Computed values

r²SCAN+rVV10 run on Co2 H2 Mn3 O12 Si1 (Pm) finished: E_f = -1.9 eV/atom
r²SCAN+U run on Cr1 Fe1 O3 (R3c) finished: E_f = -2.0 eV/atom
r2SCAN meta-GGA run on Pb2 Sn1 Sr3 Zn1 (Imm2) finished: E_f = -0.6 eV/atom
r²SCAN+U run on Cr1 F5 O1 Tc1 (Pc) finished: E_f = -2.6 eV/atom
r2SCAN meta-GGA run on B2 Ir3 Pa1 (P6/mmm) finished: E_f = -0.7 eV/atom
r²SCAN+rVV10 run on C1 Cl6 Ho1 (P-1) finished: E_f = -1.5 eV/atom
r2SCAN meta-GGA run on Sr3Y2Sb4 (Pnma) finished: E_f = -1.2 eV/atom
r²SCAN+rVV10 run on Bi4 Mg3 Pd3 (R3m), nonmagnetic calculation finished: E_f = -0.4 eV/atom